Computed values

With RPBE, we obtain for F2 adsorbed on Ir(111), with a quarter layer of O in fcc hollows (2×2) (coverage 0.98 per nm², reacted: split into 2 × F (on Ir), 1 F-F bond opened) a shortest bond from adsorbate F to surface Ir of 1.97 Å.